* Li3TbBi2 [P-3m1], (11-20) surface, 9.2 Å film: SevenNet-0 (machine-learned potential) surface energy 0.57 J/m2
* Y2Ni2Ga [Immm], (100) surface, 8.3 Å film: r2SCAN surface energy 1.45 J/m2
* Ni4GeSi (100) [Pmn21], 5.6-Å-thick slab: PBEsol surface energy 2.05 J/m2
* CsF2 (001) [I4/mmm], 7.1-Å-thick slab: PBEsol surface energy 0.28 J/m2
* BaSn3 [P63/mmc], (0001) surface, 8.1 Å film: r2SCAN surface energy 0.50 J/m2
* CaRuNiGa2 (100) [I-4m2], 8.3-Å-thick slab: HSE06 (remark: doubtful: it includes the strain energy of another functional's geometry) surface energy 1.53 J/m2
* MgSc2Hf (10-10) [R-3m], 9.2-Å-thick slab: optPBE-vdW (remark: doubtful: it includes the strain energy of another functional's geometry) surface energy 1.32 J/m2
* Co2Cu5 [C2/m], (100) surface, 4.1 Å film: r2SCAN surface energy 1.94 J/m2
* In2AlN3 (11-20) [P-3m1], 4.7-Å-thick slab: LDA (remark: doubtful: it includes the strain energy of another functional's geometry) surface energy 2.08 J/m2
* NbPtPd4 (100) [Cmmm], 5.9-Å-thick slab: PBEsol surface energy 2.25 J/m2
* YPtGa4 (110) [Cmcm], 4.1-Å-thick slab: PBEsol surface energy 1.23 J/m2
* Tl4InBr5 (100) [I4/m], 15.5-Å-thick slab: PET-MAD-S 1.6 (machine-learned potential) surface energy 0.12 J/m2
* HfNbWC3 [P3m1], (11-20) surface, 6.3 Å film: HSE06 (remark: doubtful: it includes the strain energy of another functional's geometry) surface energy 3.17 J/m2
* ScRhAs [Pnma], (001) surface, 11.2 Å film: SG4 (remark: doubtful: it includes the strain energy of another functional's geometry) surface energy 1.94 J/m2
* vacancy-ordered double perovskite Cs2SnBr6 (111), 18.7-Å-thick slab: r2SCAN+D3(BJ) (remark: doubtful: it includes the strain energy of another functional's geometry) surface energy 0.14 J/m2
* Ca6AuAg [I4/mmm], (100) surface, 13.0 Å film: r2SCAN+D3(BJ)-ATM surface energy 0.64 J/m2
* Zr3CoGe2 [Pnma], (100) surface, 10.6 Å film: PBEsol surface energy 1.81 J/m2
* In3NAsSb [Cm], (010) surface, 8.2 Å film: LDA (remark: doubtful: it includes the strain energy of another functional's geometry) surface energy 0.57 J/m2
* Mg2NbPd3 (110) [P4/mmm], 10.3-Å-thick slab: SG4 (remark: doubtful: it includes the strain energy of another functional's geometry) surface energy 1.67 J/m2
* Sc2TeS (11-20) [R3m], 7.5-Å-thick slab: HSE06 (remark: doubtful: it includes the strain energy of another functional's geometry) surface energy 0.94 J/m2
* Ta2Nb5 (110) [I4/mmm], 9.3-Å-thick slab: PBEsol surface energy 2.38 J/m2
* Sr2ZnPBi (010) [P21/m], 8.9-Å-thick slab: SevenNet-0+D3(BJ) (machine-learned potential) surface energy 0.82 J/m2
* CsBF4 (001) [Pnma], 11.5-Å-thick slab: vdW-DF3-opt1 (remark: doubtful: it includes the strain energy of another functional's geometry) surface energy 0.18 J/m2
* Cd3Zn2Te5 (100) [I-4m2], 6.7-Å-thick slab: r2SCAN surface energy 0.30 J/m2